DFT results

Crystal; Space group; Functional; Hole mass (harmonic mean over directions) [m_e]
monoclinic SrBiBS4; C2/m; r²SCAN+D3(BJ)-ATM+SOC; 0.646